DFT results

With GFN1-xTB (tight binding), we obtain for P substituting for S (site 5 of 6) in W3MoS6Se2 in Pm (1 in 12) a theoretical largest E$_g$ near the Fermi energy of 0.910 eV and a theoretical energy gap between occupied and unoccupied states of 0.000 eV.
With PBE+D3(BJ), we obtain for a sheet of Al$_2$TeSe in R3m, rhombohedral (layer count 2) (remark: doubtful) an ionization potential (IP) of 5.08 eV.
Calculations on a substitutional tin impurity at the arsenic site (SnAs) (6-fold site) in diarsenic trisulfide in C2/m, monoclinic (1 out of 12) with rev-vdW-DF2 (remark: doubtful: the moment doesn't fit the electron count, so bands are partly filled on this k-mesh) yield a total spin moment per cell of 0.666 Bohr magnetons and a highest spin moment of any atom of 0.130 Bohr magnetons.
With PBEsol, we obtain for a neutral phosphorus antisite on the arsenic site (PAs) (next to 2 Al and 2 Ga) in GaAl$_3$P$_2$As$_2$ in P1, triclinic (32 atoms/cell) an average outward displacement of the defect's nearest neighbors of -0.066 Å and a largest atomic shift in the host crystal of 0.070 Å.
Calculations on a (11$\bar{2}$0) slab of InGaAlAs$_3$ in P3m1, trigonal (film 4.2 angstroms in thickness) with r2SCAN yield an electron affinity of 3.56 eV.
Calculations on a neutral missing tungsten atom (VW) in TiWTaC$_3$ in Imm2, orthorhombic (supercell size: 30 atoms, reference: pure elements) with MACE-MPA-0 (machine-learned potential) yield an energy of formation of 3.33 eV.
Calculations on the neutral hafnium self-interstitial (Hf$_{i}$) in hafnium zirconate in P$\bar{4}$m2, tetragonal (24 atoms/cell) with HSE06@PBE yield a theoretical largest E$_g$ near the Fermi energy of 3.084 eV and a theoretical energy gap between occupied and unoccupied states of 1.691 eV.
Calculations on a sheet of PtAsBr in P3m1, trigonal (layer count 2) with PBE+D3(BJ) yield an average nearest-neighbor distance of 2.549 Å, a thickness between the outermost atoms of 9.084 Å and an average spacing between neighboring layers of 6.019 Å.